Crystal & Functional & Remark & Common logarithm of the doping limit per cubic centimetre \\
\hline
Ge grown at 600 °C and doped with Ga to 10^20.12 cm⁻³ & VASP (PBEsol with hybrid band edges) & in holes, at the solubility limit & 20.39 \\
WS2, doped with 10^20.7 cm⁻³ Ta, grown at 1100 °C with anion share 0.75 and 10^0 bar of hydrogen & VASP (PBEsol) & hydrogen from H2 or its compound with the anion, whichever gives it the lower chemical potential; in holes, at the solubility limit & 20.97 \\
GaSe with 10^17.8 zinc dopant atoms per cubic centimetre, synthesized at 900 °C with the anion share set to 0.9 & HSE06 defect energies in mass action & in holes, at the solubility limit & 16.22 \\
4H-SiC, doped with 10^18.3 cm⁻³ Al, grown at 2200 °C with anion share 1 and 10^−1 bar of hydrogen & our DFT code (r2SCAN) & hydrogen from H2 or its compound with the anion, whichever gives it the lower chemical potential; in holes, at the solubility limit & 20.65 \\